Calculations on Mn₃GeTe₄ in R3̄m with r2SCAN+rVV10 yield a net magnetization of 0.00 μB per atom.
Calculations on BaCuScTe3 in Cmcm with r2SCAN+rVV10 yield a calculated Kane parameter Ep for the transition across the lowest direct bandgap of 0.31 eV.
Calculations on DyRhBi in F-43m with a learned potential, quasi-harmonic to first order, on a structure that the potential relaxed and DFT didn't yield a coefficient of linear thermal expansion parallel to c at 300 K (machine learning force field) of 11.5 10⁻⁶/K.
With r2SCAN+rVV10, we obtain for BiKF₄ in P4/mmm a net magnetization of 0.00 μB per atom.